At the r²SCAN+rVV10 level, the NaAlF<sub>4</sub>(010) (Cmcm)/MgF<sub>2</sub>(110) (P4<sub>2</sub>/mnm) interface shows a work of separation per unit area of 0.260 J m⁻², a closest atomic contact across the interface of 2.26 Å and an interface dipole of -0.406 eV.
According to r²SCAN+rVV10, the HfO<sub>2</sub>(10-1) (P2<sub>1</sub>/c)/BiTaO<sub>4</sub>(110) (Pnna) interface has a work of separation per unit area of 1.86 J m⁻², a closest atomic contact across the interface of 2.04 Å and an interface dipole of -0.520 eV.
At the r²SCAN+rVV10 level, the BaS(100) (Fm-3m)/RbN<sub>3</sub>(001) (I4/mcm) interface shows a work of separation per unit area of 0.410 J m⁻², a closest atomic contact across the interface of 2.91 Å and an interface dipole of 0.0991 eV.
According to r²SCAN+rVV10, the Pd<sub>5</sub>B<sub>2</sub>(100) (C2/c)/ZnS(110) (F-43m) interface (remark: this method failed a lab check: work of separation) has a work of separation per unit area of 1.24 J m⁻².
At the r²SCAN+rVV10 level, Fm-3m Co2FeAl(110) on R-3m Ba3As2O8(01-12) (remark: this method failed a lab check: work of separation) shows a work of separation per unit area of 0.594 J m⁻².
According to r²SCAN+rVV10, the NbIr<sub>3</sub>(100) (Pm-3m)/Fe(100) (Im-3m) interface has a work of separation per unit area of 6.25 J m⁻², a closest atomic contact across the interface of 2.57 Å and a contact potential of 1.30 eV.
According to r²SCAN+rVV10, Fm-3m Al(111) on Fm-3m Xe(111) (remark: this method failed a lab check: work of separation) has a work of separation per unit area of 0.175 J m⁻².
According to r²SCAN+rVV10, the MgF<sub>2</sub>(100) (P4<sub>2</sub>/mnm)/MgTe<sub>2</sub>O<sub>5</sub>(010) (Pbcn) interface, coincidence cell 2 has a work of separation per unit area of 0.497 J m⁻², a closest atomic contact across the interface of 1.99 Å and an interface dipole of 1.19 eV.
At the r²SCAN+rVV10 level, the Ru(10-10) (P6<sub>3</sub>/mmc)/InAs(110) (F-43m) interface (remark: this method failed a lab check: work of separation) shows a work of separation per unit area of 2.54 J m⁻².
At the r²SCAN+rVV10 level, the BaMg<sub>2</sub>As<sub>2</sub>(0001) (P-3m1)/GaSe(0001) (P6<sub>3</sub>/mmc) interface shows a work of separation per unit area of 0.303 J m⁻², a closest atomic contact across the interface of 3.18 Å and an interface dipole of -0.00224 eV.
According to r²SCAN+rVV10, Fm-3m LiH(100) on Aem2 Bi2TeO5(100) has a work of separation per unit area of 0.423 J m⁻², a closest atomic contact across the interface of 2.05 Å and an interface dipole of 0.461 eV.
At the r²SCAN+rVV10 level, the SrS(100) (Fm-3m)/TiO<sub>2</sub>(100) (P4<sub>2</sub>/mnm) interface shows a work of separation per unit area of 0.342 J m⁻², a closest atomic contact across the interface of 2.63 Å and an interface dipole of -0.551 eV.
At the r²SCAN+rVV10 level, the IrO<sub>2</sub>(110) (P4<sub>2</sub>/mnm)/WP<sub>2</sub>(010) (Cmc2<sub>1</sub>) interface shows a work of separation per unit area of 2.10 J m⁻², a closest atomic contact across the interface of 1.59 Å and a contact potential of 1.11 eV.
At the r²SCAN+rVV10 level, the SnO<sub>2</sub>(100) (P4<sub>2</sub>/mnm)/As<sub>2</sub>Te<sub>3</sub>(001) (C2/m) interface shows a work of separation per unit area of 0.318 J m⁻², a closest atomic contact across the interface of 2.89 Å and an interface dipole of 1.23 eV.
According to r²SCAN+rVV10, the Pd(111) (Fm-3m)/Cr(111) (Im-3m) interface has a work of separation per unit area of 4.32 J m⁻², a closest atomic contact across the interface of 2.47 Å and a contact potential of 1.59 eV.
At the r²SCAN+rVV10 level, the CaF<sub>2</sub>(110) (Fm-3m)/GdTaO<sub>4</sub>(001) (P2/c) interface, coincidence cell 3 shows a work of separation per unit area of 1.18 J m⁻², a closest atomic contact across the interface of 2.21 Å and an interface dipole of -2.07 eV.